Calculated properties

Si(100)-2×1 saturated with one OH and one H per dimer (OH groups aligned on one side of the row), band of the Mo-O stretch of O bonded to Mo (one mode per cell) at the reacting site after the step O-H* + O-MoO2Cl* → (O)2MoO2* + HCl (earlier: MoO2Cl2 binds at O-H and loses Cl as HCl), cell covering 1.2 square nanometres / r²SCAN+rVV10 (remark: the product may have lower forms) / average length of the stretching bonds 1.685 Å / Cartesian interatomic force constant along the bond 50.5 eV/Å²
α-cristobalite SiO2(101) surface with 4.9 single silanol groups per nm², band of the Si-O stretch of OH bonded to Si (mixed with the motion of the slab's own bonds; the lower in wavenumber of 2 such; one mode per cell) at the reacting site after the step O-H* + SiH3(NiPr2) → O-SiH3* + HNiPr2, cell covering 1.6 square nanometres / rev-vdW-DF2 (remark: another conformer than in r2SCAN+rVV10; the product may have lower forms) / average length of the stretching bonds 1.644 Å
uncovered (111) face of iridium, band of the symmetric Ir-O stretch of OH bonded to two Ir (one mode per cell) at the reacting site after the step H2O → OH* + H* (H2O dissociates at a bond to H), cell covering 1.0 square nanometres / PBEsol (remark: the product may have lower forms) / average length of the stretching bonds 2.130 Å
OH-terminated 4H-SiC(0001) (one OH per surface Si atom), band of the O-H stretch of weakly hydrogen-bonded OH bonded to Si (3 modes per cell) at the reacting site after the step O-H* + HfCl4 → O-HfCl3* + HCl, cell covering 1.0 square nanometres / PBEsol (remark: an idealized termination; the product may have lower forms) / average length of the stretching bonds 0.982 Å
amorphous InGaZnO4 with 6.9 OH per nm², band of the antisymmetric Si-O stretch of O bonded to Ga and Si (mixed with the Ga-O stretch of O bonded to Ga and Si; one mode per cell) at the reacting site after the step O-H* + O-SiH2(NHtBu)* → (O)2SiH2* + tBuNH2 (earlier: SiH2(NHtBu)2 binds at O-H and loses NHtBu as tBuNH2), 1.2 nm² cell / rev-vdW-DF2 (remark: one small patch, and a learned potential made the glass; the product may have lower forms) / average length of the stretching bonds 1.646 Å
otherwise H-covered Si0.75Ge0.25(001)-2×1, band of the antisymmetric Si-H stretch of SiH3 bonded to Si (4 modes per cell) at the reacting site after the step Si2H6(g) → SiH3* + SiH3* (at the two atoms of one dimer (bare Si and bare Si)), 2.4 nm² cell / PBEsol (remark: the product may have lower forms) / average length of the stretching bonds 1.501 Å
hydroxylated (0001) surface of α-Al2O3 at a bridging OH coverage of 15.3 nm⁻², band of the O-H stretch of hydrogen-bonded OH bonded to two Al (mixed with the O-H stretch of weakly hydrogen-bonded OH bonded to two Al; one mode per cell) at the reacting site after the step O-H* + SiH2Cl2 → O-SiH2Cl* + HCl, cell covering 1.4 square nanometres / rev-vdW-DF2 (remark: the product may have lower forms) / average length of the stretching bonds 0.970 Å
bare Ru(0001), band of the W-F stretch of F bonded to Ru and W (mixed with the skeletal bend at W bonded to five F and three Ru; the lower in wavenumber of 2 such; one mode per cell) at the reacting site before the step WF5* → WF4* + F* (earlier: WF6 dissociates at its bond to F), 1.0 nm² cell / PBEsol / average length of the stretching bonds 2.026 Å